Task: estimate the PBE0 result for the point defect Mg(i) (q = 0) in monoclinic ordered Mg0.4Hg0.4Zn0.2Te (space group Cm, no. 8) (30-atom simulation cell).
Answer: computed largest gap near EF 1.960 eV and computed HOMO-LUMO energy gap ΔEHL 1.960 eV

Q: What does MACE-MPA-0 (machine-learned potential) give for a (110)-oriented tetragonal RhNiAl2 surface (space group P4/mmm, no. 123) (10.4 Å slab)?
A: The γ_surf is 1.62 J/m².